Simulation summary

Formula; Symmetry; Case; Method; Result
NbNiSi; F-43m, no. 216; Mn_Nb defect, site fraction 1/8; DFT (PBEsol); substitutional energy -0.03 eV
BaAl2B2O7; R32, no. 155; -; MACE-MPA-0+D3(BJ) (machine-learned potential); formation energy -3.01 eV atom⁻¹
HfGeO4; Cmmm, no. 65; -; PBE+U; "average high-frequency dielectric constant 4.772; static refractive index n(0) averaged over directions 2.185"
VNbC2; P-6m2, no. 187; neutral Vac_V defect, 36 atoms per supercell; DFT (PBEsol); "D(E) averaged from about 0.4 eV below to about 0.4 eV above EF 0.639 states/eV per atom; largest atomic spin magnetic moment 0.000 Bohr magnetons"